Formula & System & Method & Remark & Initial-state Ga 1s binding energy relative to the average for gallium in the defect-free film [eV] & Initial-state chemical shift of the Ga 1s XPS binding energy from the same atom's defect-free value [eV] \\
\hline
a-InGaZnO$_4$ obtained at a quenching rate of 3 K ps⁻¹ & Ga atom (bonded to 4 O; 3.85 Å from the defect) at interstitial H (charge -1; as H on metal; nearest metals Zn at 1.8 Å, Zn at 2.0 Å, Ga at 2.0 Å, Ga at 2.8 Å and Zn at 3.1 Å) & r2SCAN meta-GGA & not checked against measurements; a learned potential made the glass; usually not the lowest form at this charge; without the cell's charged background, about 0.2 eV higher per unit of positive charge; with the core hole its sign may differ & -0.10 & -0.26 \\